Calculated properties

* amorphous InGaZnO4 with a low mass density of 5.24 g cm⁻³, Ga atom (neighbours O at 1.80, 1.83, 1.85 and 1.86 Å; nearest metal In at 2.98 Å; 4.4 Å from the defect) at an O vacancy (charge +1; the missing O was bonded to 2 Ga and 1 Zn; nearest metals Ga at 1.8 Å, Zn at 2.1 Å, Ga at 2.7 Å, Zn at 3.1 Å and Zn at 3.6 Å): r2SCAN (remark: a learned potential made the glass; this form is never the stable one in HSE06) s-like net spin within the atom's PAW radius 0.003 electrons, on-site p spin magnetisation within the PAW radius 0.003 electrons, net spin of d character in the atom's projector augmented-wave sphere 0.001 electrons
* non-crystalline In-Zn oxide of metal composition In:Zn = 1:2, Zn atom (neighbours O at 1.96, 1.97, 2.10 and 2.11 Å; H at 1.74 Å; nearest metal Zn at 2.93 Å; 1.74 Å from the defect) at interstitial H (charge 0; as H on metal; nearest metals Zn at 1.7 Å, Zn at 1.8 Å, In at 2.3 Å, In at 2.7 Å and Zn at 3.5 Å): HSE06 on r2SCAN geometries (remark: a learned potential made the glass; this form is never the stable one in HSE06) s-like net spin within the atom's PAW radius 0.002 electrons, on-site p spin magnetisation within the PAW radius 0.010 electrons, net spin of d character in the atom's projector augmented-wave sphere 0.047 electrons